Calculated properties

formula	space group	case	functional	remark	result
orthorhombic CaIrPtSn4Sr	Amm2	+1% biaxial strain parallel to (001)	r2SCAN+SOC	-	DOS near E_F (about ±0.2 eV) 0.374 states/eV per atom
Hg2Cd3Te5	R3m	+2% biaxial strain in the (11-20) plane, other dimensions held	hybrid DFT (HSE06)	-	average nearest-neighbor distance 2.873 Å; smallest first-neighbour distance of cadmium 2.872 Å; maximum distance from Cd to its first-shell neighbors 2.893 Å
monoclinic ordered Ba2AlGeAs0.5P0.5	Pm	-	r2SCANh	-	strong-absorption onset (α = 10 μm⁻¹) 1.253 eV; 193 nm extinction coefficient 1.837
trigonal S2Se2Te2Zr3	P3m1	ordered P3m1 structure with 33% unlike-atom pairs	HSE06+D3(BJ)	-	calculated band gap 0.00 eV
trigonal SSeW	P3m1	+0.75% biaxial strain parallel to (0001)	GFN1-xTB (tight binding)	doubtful: it relaxed to a cell whose proportions differ from the given one's by over 8%	volume per atom 17.9 Å³ per atom
Y2Ru3Li	R-3m	-	PET-OMat-S (machine-learned potential)	-	Hill shear modulus 22.58 GPa; E_VRH 63.61 GPa; elastic constant C11 173.1 GPa; elastic constant C12 152.2 GPa; elastic constant C13 64.80 GPa; elastic constant C33 158.3 GPa
In6GaP7	R3	-	r2SCAN+rVV10	-	volume per atom 24.6 Å³ per atom
rhombohedral Al6O	R-3m	-	DFT (r2SCAN)	-	formation enthalpy -0.51 eV per atom
Cs2NbI6	Fm-3m	+2.4% biaxial strain in the (110) plane	DFT (r2SCAN)	-	D_calc 4.537 g/cc; average nearest-neighbor distance 3.094 Å; smallest first-neighbour distance of cesium 4.075 Å; maximum distance from Cs to its first-shell neighbors 4.222 Å; ε_zz (z normal to the (110) plane) -1.212 %
CuSn2Sb3	Cc	-	PET-OMat-S (machine-learned potential)	-	lowest zone-center optical phonon frequency (negative if imaginary) 30.65 1/cm
monoclinic Al7Ca2CdIr2	P2/m	-	hybrid DFT (HSE06)	-	DOS near E_F (about ±0.4 eV) 0.279 states/eV per atom
tetragonal Ag2Gd2In	P4/mbm	using the Gd2Ni2In cell parameters	DFT (PBEsol)	-	B_0 161 GPa
monoclinic Au3Ni4	C2/m	ISPIN = 1	AM05	-	DOS near E_F (about ±0.4 eV) 1.988 states/eV per atom
Ge2PbC2	C2/m	-	DFT (r2SCAN)	-	volume per atom 15.9 Å³ per atom
C12H14Cl2N2O8	P-1	-	HSE06+BSE	-	ground-state direct-exciton binding energy 1.134 eV; lowest dipole-allowed exciton energy 3.632 eV; RI at 589 nm (incl. excitons) 1.746
tetragonal AgCa2CuF2S2	P-4m2	using the Sr2AgCuS2F2 cell parameters	DFT (r2SCAN)	-	median of the optical transition energies 5.839 eV